Computed values

With r²SCAN, we obtain for Ta on Si's site at the Si core of the Frank partial of vacancy type in SiC (space group P63mc) (4H polytype, Burgers vector 1/4[0001], line along ⟨11-20⟩, fault plane (0001), lowest core structure found, one defect per 12.3 Å of line) a distance from Ta to its nearest atom (at the core, charge +1) of 2.05 Å, a Löwdin charge of Ta (at the core, charge +1) of 1.27 e, a distance of its best site from the core's centre (charge +1) of 2.0 Å and an excess Voronoi volume of its best site in the clean core (charge +1) of 13.7 %.

With LDA, we obtain for Ba-doped tetragonal (P42/nmc) ZrO$_{2}$ with Ba on 6.25% of cation sites and compensating vacancies on 3.12% of O sites (clamped to the polar phase's (001) plane at -2% biaxial strain, in its own lowest orientation, one quasi-random Zr30Ba2O62 cell) (remark: the same calculation in r2SCAN+rVV10 missed its lab check; the tetragonal cell is distorted, and is tetragonal only on average) an energy relative to the polar Pca21 film of -18.6 meV per formula unit.

Calculations on the aqueous conversion of [Ca(SO4)(H2O)7] (square antiprismatic, singlet, ligand bound by 1 sulfuryl O) to [Ca(SO4)(H2O)6] (capped trigonal prismatic, singlet, ligand bound by 1 sulfuryl O) (balanced by liquid water; ligand, in any protonation state: sulfate) with PBE0-D3(BJ)/SMD//B3LYP-D4 with no outer waters (remark: not checked against measurements) yield a standard Gibbs energy change at 25 °C of -8.3 kJ/mol.

Calculations on a Ga atom (bonded to 4 O; 2.51 Å from the defect) at an O vacancy (charge +2; the missing O was bonded to 3 Ga; nearest metals Ga at 2.2 Å, Ga at 2.4 Å, Ga at 2.5 Å, Ga at 2.5 Å and Ga at 2.8 Å) in amorphous gallium zinc oxide with an atomic Ga:Zn ratio of 5:1 with LAK on r²SCAN geometries (remark: such values missed their lab check; a learned potential made the glass; includes a lasting rearrangement of the glass) yield a quadrupole coupling C_Q of ⁷¹Ga of -21.4 MHz.

Calculations on an H atom (neighbours Zn at 1.75 Å (which has 2 O), Zn at 1.87 Å (3 O); nearest O at 2.94 and 3.02 Å) at an O vacancy holding one H (charge 0; as H on metal; the missing O was bonded to 1 In and 3 Zn; nearest metals Zn at 1.7 Å, Zn at 2.0 Å, Zn at 2.2 Å, In at 2.7 Å and Zn at 3.2 Å) in amorphous indium zinc oxide with an atomic In:Zn ratio of 1:5 with HSE06 on r²SCAN geometries (remark: not checked against measurements; a learned potential made the glass) yield an isotropic ¹H hyperfine coupling of 121 MHz, a principal ¹H hyperfine value (smallest in size) of 117 MHz, a principal ¹H hyperfine value (middle in size) of 118 MHz and a principal ¹H hyperfine value (largest in size) of 126 MHz.

With transition-state theory on rev-vdW-DF2//r²SCAN+rVV10, we obtain for the etch step (*Si)2SiF2 + Cl2(g) → (*Si)SiClF2 + *SiCl (Cl2 breaking the Si-Si back bond; once the site has reacted with 1 F2) on Si(100)-2×1 with the dangling bond of every dimer atom saturated by one F (1.18 nm² cell) (remark: r2SCAN+rVV10 missed its lab check on barriers; a lower path may exist; for an etchant aimed at that atom, though a free one may go elsewhere) a log10 of the rate of crossing the barrier in s⁻¹ (from the gas at 1 Torr, per free site, 25 °C) of -2.5, a log10 of the rate of crossing the barrier in s⁻¹ (from the gas at 1 Torr, per free site, 250 °C) of -0.4, a log10 of the rate of crossing the barrier in s⁻¹ (from the gas at 1 Torr, per free site, 600 °C) of 0.9, a log10 of the rate constant of crossing the barrier in s⁻¹ (from the adsorbed state, 25 °C) of 4.2 and a log10 of the rate constant of crossing the barrier in s⁻¹ (from the adsorbed state, 250 °C) of 7.4.

With harmonic transition-state theory on optB88-vdW//rev-vdW-DF2, we obtain for the reaction Co(acac)3* → Co(CH3C(O)CHC(CH2)O)(acac)2* + H* on Si-terminated CoSi2(111) precovered with 6.1 Co per nm² (1.49 nm² cell, acac: acetylacetonate) (remark: the same calculation in rev-vdW-DF2 missed its lab check on clean surfaces' barriers; the barrier may be too high, as the path starts above the reactants' lowest state; may be too fast, as any rise to the separated fragments isn't counted) a log10 of the forward rate constant in s⁻¹ (200 °C) of 6.2, a log10 of the forward rate constant in s⁻¹ (300 °C) of 7.3, a log10 of the forward rate constant in s⁻¹ (400 °C) of 8.1 and a log10 of the reaction probability per collision from the gas (300 °C) of 0.0.

Calculations on the (Ga$_\text{Mg}$–Sc$_\text{Mg}$) defect complex in MgO (space group Fm$\bar{3}$m) (in its lowest form at each charge) with HSE (remark: the supercell may bias an open shell's anisotropy; a charge isn't stable at this strain; not checked against measurements) yield a transition level above the valence band top at +2% biaxial strain in the (001) plane in the most favourable orientation (0/-1) of 6.240 eV.